Formula	Space group	Theory	Result
RbInIBr	#123	r²SCAN+rVV10 shifted to the HSE06 gap	n_∞ 2.07; high-frequency relative permittivity 4.28; refractive index at 589 nm 2.25; birefringence in the long-wavelength limit 0.207; birefringence at a wavelength of 589 nm 0.283; direct absorption onset at α = 1 μm⁻¹ 2.37 eV
NiPSe	Pmn21	DFT-r2SCAN	ΔE_f -0.33 eV/atom